CmCl3 (P63/m) by r2SCAN -> atomic volume 25.2 Å³/atom
ZnGeCl (P-3m1) by r2SCAN+rVV10 -> magnetic moment per atom 0.00 Bohr magnetons per atom
Sr-celsian (SrAl2Si2O8) (C2/c) by r2SCAN+rVV10 -> magnetic moment per atom 0.00 Bohr magnetons per atom
Pd2Hg (I4/mmm) by r2SCAN+rVV10 -> magnetic moment per atom 0.00 Bohr magnetons per atom